{"compound": "monoclinic Sn3Pt2S10", "space_group": "#12", "system": "sheet, 1 layer", "method": "LDA", "directionally averaged hole effective mass (harmonic mean) [m_e]": 0.555}
{"compound": "Ca2CoCuN2", "space_group": "Pmmm", "system": "neutral Co vacancy, 24-atom cell", "method": "r²SCAN", "average outward relaxation of the first-neighbor shell around the defect [angstrom]": 0.020, "largest atomic shift in the host crystal [angstrom]": 0.110}
{"compound": "tetragonal Rb2OsCl4Br2(101) surface", "space_group": "#139", "system": "11.6 Å film", "method": "GGA-PBEsol", "computed VBM–CBM gap [eV]": 0.00}
{"compound": "orthorhombic Al5PAsSb3", "space_group": "#44", "method": "vdW-DF2", "CBM effective mass [m_e]": 0.31}